Calculations on a surface Si atom (bonded to 3 Si, and to As of the adsorbate; 0.2 Å below the adsorbate-free surface's top heavy atom) beside reacted AsH3 (split into AsH2 (on Si) and H (on Si)) on p(2×2) asymmetric-dimer reconstruction of clean Si(100) (coverage 0.85 × 10¹⁴ cm⁻²) with HSE06 ΔSCF on r2SCAN+rVV10 geometries (remark: its lab check passed, but had no case like this; other products may be lower) yield a core-level Si 2p3/2 binding energy (from the vacuum level of the adsorbate-free surface, calibrated to one measured line) of 104.22 eV and a core-level Si 2p3/2 binding-energy shift (relative to the substrate's own line) of -0.07 eV.
Calculations on a Si atom (in Cl4H2NSi2; bonded to 3 Cl and Si) of the adsorbed product of the step N-Si(SiCl3)Cl2* + NH3 → N-Si(SiCl3)Cl(NH2)* + HCl (earlier: Si2Cl6 binds at N-H and loses Cl as HCl; SiCl3 = trichlorosilyl) on β-Si$_3$N$_4$(0001) surface with 6.0 NH$_2$ and 6.0 NH groups per nm² (coverage 0.67 × 10¹⁴ cm⁻²) with HSE06 ΔSCF on r2SCAN+rVV10 geometries (remark: its lab check passed, but had no case like this; the product may have lower forms) yield a core-level Si 2p3/2 binding energy (from the vacuum level of the adsorbate-free surface, calibrated to one measured line) of 107.08 eV and a core-level Si 2p3/2 binding-energy shift (relative to the substrate's own line) of 2.41 eV.
With PBEsol ΔSCF on r2SCAN+rVV10 geometries, we obtain for a surface Si atom (bonded to 3 Co and Si, and to Si of the adsorbate; level with the adsorbate-free surface's top heavy atom) beside intact adsorbed SiCl2 on Si-terminated bare CoSi$_2$(111) surface (outermost trilayer Si-Co-Si) (coverage 0.91 × 10¹⁴ cm⁻²) (remark: its lab check passed, but had no case like this) a core-level Si 2p3/2 binding energy (from the Fermi level, calibrated to one measured line) of 99.03 eV and a core-level Si 2p3/2 binding-energy shift (relative to the substrate's own line) of -0.55 eV.
Calculations on a surface Si atom (bonded to 3 O, and to C of the adsorbate; 1.9 Å below the adsorbate-free surface's top heavy atom) beside reacted 3-hexyne (turned into C7H13 (with CH3 from the slab, on Si)) on amorphous SiO2 with 4.1 Si-CH3 per nm² (coverage 0.69 per nm²) with PBEsol ΔSCF on r2SCAN+rVV10 geometries (remark: its lab check passed, but had no case like this; one small patch, and a learned potential made the glass; other products may be lower) yield a core-level Si 2p3/2 binding energy (from the vacuum level of the adsorbate-free surface, calibrated to one measured line) of 107.01 eV and a core-level Si 2p3/2 binding-energy shift (relative to the substrate's own line) of -0.82 eV.
With HSE06 ΔSCF on r2SCAN+rVV10 geometries, we obtain for a surface Si atom (bonded to H and 2 Si, and to C of the adsorbate; 0.1 Å below the adsorbate-free surface's top heavy atom) beside reacted InMe3 (split into CH3In (on Ge) and 2 × CH3 (on Si)) on Si$_{0.5}$Ge$_{0.5}$(100)-(2×1) with the dangling bond of every dimer atom saturated by one H (coverage 0.82 × 10¹⁴ cm⁻²) (remark: its lab check passed, but had no case like this; one random arrangement of the alloy; other products may be lower) a core-level Si 2p3/2 binding energy (from the vacuum level of the adsorbate-free surface, calibrated to one measured line) of 104.31 eV and a core-level Si 2p3/2 binding-energy shift (relative to the substrate's own line) of 0.31 eV.
Calculations on a surface Si atom (bonded to 4 Ni and Si, and to Cl of the adsorbate; 0.1 Å below the adsorbate-free surface's top heavy atom) beside intact adsorbed SiMeCl3 on bare NiSi(010), in the setting Pnma, whose b is the shortest axis (coverage 0.89 per nm²) with RPBE ΔSCF on r2SCAN+rVV10 geometries (remark: its lab check passed, but had no case like this; the thin slab distorts; the surface is metastable, as it has a lower form; at best metastable, as a reacted form is lower) yield a core-level Si 2p3/2 binding energy (from the Fermi level, calibrated to one measured line) of 99.99 eV and a core-level Si 2p3/2 binding-energy shift (relative to the substrate's own line) of 0.31 eV.
Calculations on a Si atom (bonded to 2 Cl, and to O and Ru of the surface) of intact adsorbed SiCl2 on O-precovered Ru(0001) (0.25 ML, hcp sites, 2×2) (coverage 0.99 × 10¹⁴ cm⁻²) with RPBE ΔSCF on r2SCAN+rVV10 geometries (remark: its lab check passed, but had no case like this; a bond of the surface opens) yield a core-level Si 2p3/2 binding energy (from the Fermi level, calibrated to one measured line) of 100.79 eV.
Calculations on a Si atom (bonded to O and 3 C) of intact adsorbed SiMe3(OMe) on bare NiAl(110) (coverage 1.08 per nm²) with r2SCAN ΔSCF on r2SCAN+rVV10 geometries (remark: its lab check passed, but had no case like this; the hole is probably overscreened in this small cell) yield a core-level Si 2p3/2 binding energy (from the Fermi level, calibrated to one measured line) of 101.78 eV.
Calculations on a Si atom (in I3Si; bonded to 3 I, and to O of the surface) of reacted SiI4 (split into I3Si (on O) and I (with no bond to the surface)) on a-Al$_2$O$_3$ (7.2 OH/nm²) (coverage 0.90 × 10¹⁴ cm⁻²) with HSE06 ΔSCF on r2SCAN+rVV10 geometries (remark: its lab check passed, but had no case like this; one small patch, and a learned potential made the glass; the surface is metastable, as it has a lower form; other products may be lower) yield a core-level Si 2p3/2 binding energy (from the vacuum level of the adsorbate-free surface, calibrated to one measured line) of 107.94 eV.